tetragonal NaZnP (P4/nmm); LDA; computed smallest direct gap 0.769 eV
monoclinic Ca2Bi2O5 (P21/c); PBE; computed smallest direct gap 2.074 eV
orthorhombic TlGaAlP3 (Imm2); HSE06@PBE; computed smallest direct gap 1.374 eV
tetragonal SnSi2 (I-4m2), +0.8% biaxial strain in the (110) plane; HSE06; computed smallest direct gap 0.913 eV
Ga2PAs (P3m1), +1.5% biaxial strain in the (0001) plane; HSE06@PBE; computed smallest direct gap 1.567 eV; vs experiment: GaP0.5As0.5 (alloy, F-43m): smallest direct gap = 2.04 eV (polycrystal, 1e+17 carriers per cm³, 300 K, electroreflectance)
Sb2As2Se3Te3 (Pm), -2.4% uniaxial strain along [100]; HSE06@PBE (remark: doubtful: the step to a band edge, which was taken from another method's bands, may not hold here); computed smallest direct gap 0.645 eV
monoclinic GeSi2N4 (Pm); PBE; computed smallest direct gap 3.803 eV
monoclinic HfGeSi2O8 (P2/m); HSE06@PBE; computed smallest direct gap 3.844 eV
ilmenite sodium bismuthate(V) (R-3), +1.8% shear strain between [11-20] and [1-100]; BLYP; computed smallest direct gap 1.346 eV
trigonal In2PAs (P3m1); PBE0@PBE; computed smallest direct gap 1.379 eV
orthorhombic Pb2Hg3SeTe4 (Imm2), +3.6% shear strain between [001] and [100]; HSE06; computed smallest direct gap 1.224 eV
HfPtS2Se2, ultrathin sheet, +3.2% biaxial strain in its plane; PBE0@PBE; computed smallest direct gap 2.527 eV